Calculated properties

ωB97M-V/SMD//B3LYP-D4 run on H2O2 + Ge(GeH3)3(OGeH3) → Ge(OOH)(GeH3)3 + GeH3(OH) (in water), 1 M in pure H2O, no dissociation, no explicit solvent waters (remark: checked against only a few measurements) finished: Gibbs free energy of reaction at 25 °C = -3.1 kJ mol⁻¹, electronic reaction energy = 2.4 kJ mol⁻¹
r²SCAN-D4/SMD//B3LYP-D4 run on aqueous reaction Si(NH2)3(NHSi(OH)3) + H3PO4 → Si(NH2)4 + Si(OH)3(OP(O)(OH)2), 1 M in pure H2O, no dissociation, no explicit solvent waters (remark: checked against only a few measurements) finished: Gibbs free energy of reaction at 25 °C = -23.3 kJ mol⁻¹
PBE0-D3(BJ)/SMD//B3LYP-D4 run on Si(OH)2(NH2)(OSiH3) + H2O2 → Si(OH)2(NH2)(OOH) + SiH3(OH) (in water), 1 M in pure H2O, no dissociation, no explicit solvent waters (remark: checked against only a few measurements) finished: Gibbs free energy of reaction at 25 °C = 27.0 kJ mol⁻¹
r²SCAN-D4/SMD//B3LYP-D4 run on reaction CH3COOH + Si(OH)3(OSiF3) → SiF3(OC(O)(CH3)) + Si(OH)4 in aqueous solution, 1 M in pure H2O, no dissociation, no explicit solvent waters (remark: checked against only a few measurements) finished: Gibbs free energy of reaction at 25 °C = 39.7 kJ mol⁻¹
DLPNO-CCSD(T)/CBS//B3LYP-D4 plus ωB97M-V/SMD solvation run on NH2OH + SiH2(OH)(SbH2) → SiH2(OH)(ONH2) + SbH3 (in water), 1 M in pure H2O, no dissociation, no explicit solvent waters (remark: checked against only a few measurements) finished: Gibbs free energy of reaction at 25 °C = -71.1 kJ mol⁻¹
ωB97M-V/C-PCM//B3LYP-D4 run on CH3C(O)OOH + Si(OH)3(SiH2SiH3) → CH3COOH + Si(OH)3(OSiH2SiH3) (in water), 1 M in pure H2O, no dissociation, no explicit solvent waters (remark: checked against only a few measurements) finished: Gibbs free energy of reaction at 25 °C = -537.5 kJ mol⁻¹